Calculated properties

wurtzite ZnO, Ag–vacancy defect pair (Ag_Zn–V_Zn), charge -2, spin 1/2, about Cs symmetry, nucleus: Zn with 4 O at 1.89 to 1.99 Å, 3.19 Å from the atom with the most spin, mean of 2 alike by hybrid DFT (HSE06) (remark: the isotropic part lacks core polarization) => ⁶⁷Zn Fermi contact parameter a -7.38 MHz, ⁶⁷Zn dipolar hyperfine coupling T (A∥ = a_iso + 2T) -0.81 MHz